Simulation summary

According to vdW-DF3-opt2, In3W4Se11 (P3) has a density ρ of 7.73 g/cc and a ΔE vs. competing phases of 44 meV per atom.
According to r2SCAN, CaNi4Ge2 (I4/mcm) has a bulk modulus B of 141 GPa.
According to r2SCAN, Pd7CuS8 (#6) has a cell volume per atom of 17.3 Å³/atom.
According to r2SCAN, Y2ScTiGe2 (Cmcm) has a modulus of rigidity of 55 GPa and an E-modulus of 134 GPa.
According to r2SCAN+rVV10, the (0001) surface of TiS2 (#166) has a valence band maximum below the vacuum level of 6.08 eV.
According to r2SCAN, NiCoTc2Th2Si4 (#72) has a formation energy per atom of -0.75 eV per atom.
At the r2SCAN level, RuHg7Ag14Si6O28 (#5) shows a density ρ of 7.40 g/cc, a cohesive energy of the solid of 3.91 eV per atom and a density of states at the Fermi energy of 0.05 per eV per atom.
At the the study of a defect (r2SCAN+rVV10, against HSE06's band edges) level, a Sb-for-Te substitution (Sb_{Te}) in chalcopyrite InLiTe2 (#122) shows a defect formation energy E_f (E_F at midgap, most favorable chemical potentials) of 1.01 eV.
At the r2SCAN level, CuScSi (#62) shows a mean energy for a set of vacant lattice sites of 1.86 eV.
At the r2SCANh level, PbMg8Cd15Zn8O32 (C2/m) shows a calculated energy band gap of 1.54 eV.
At the r2SCAN+rVV10 level, the (012) surface of PtGe5As2 (#2) shows a surface energy σ of 1.16 J/m².
At the DD-RSH-CAM with spin-orbit coupling level, TiZr2Pb3O12 (#13) shows a calculated E_g^dir − E_g (DD-RSH-CAM) of 0.00 eV.
According to r2SCAN, RuTaO4 (C2/m) has a density ρ of 8.53 g/cc, a ΔE vs. competing phases of 107 meV per atom, a cohesive energy of the solid of 6.41 eV per atom and a density of states at the Fermi energy of 0.14 per eV per atom.
At the r2SCAN level, Hf9Cs2N12 (#12) shows a modulus of rigidity of 64 GPa and an E-modulus of 166 GPa.
At the r2SCAN level, InGa15N16 (I-43m) shows a density ρ of 6.19 g/cc, a ΔE vs. competing phases of 19 meV per atom and a cohesive energy of the solid of 4.40 eV per atom.
At the HSE06 level, alpha-GeS shows a magnetic moment of 0.00 μB/atom.
At the r2SCAN+U level, V2CuNa2O8 (#4) shows a cell volume per atom of 14.4 Å³/atom.
At the r2SCAN+rVV10 level, Sn2Pt4Cs3 (#42) shows a formation energy per atom of -0.31 eV per atom.
At the PBEsol level, Pb3UO6 (C2/c) shows a formation energy per atom of -1.92 eV per atom.
According to HSE06, LaTiSbO6 (P312) has a calculated minimum direct energy gap of 4.88 eV, a calculated fundamental gap including spin–orbit effects of 4.74 eV, a density ρ of 5.51 g/cc and a ΔE vs. competing phases of -13 meV per atom.
According to r2SCAN+rVV10, 4H polytype of InAs has a formation energy per atom of -0.36 eV per atom. When InAs (F-43m) is measured, the formation enthalpy is -58.6 kJ/mol (298 K).
At the the study of doping limits (r2SCAN, against HSE06's band edges) level, Tl6Si2O7 (#147) shows a p-type doping limit relative to the valence band maximum of 0.20 eV.
According to r2SCAN+rVV10, In31IrSb32 (#8) has a formation energy per atom of -0.15 eV per atom.
At the the study of a defect (r2SCAN, against HSE06's band edges) level, H in an interstitial position (H_{i}) in scheelite-type MoBaO4 shows a defect formation energy E_f (E_F at midgap, most favorable chemical potentials) of 0.71 eV.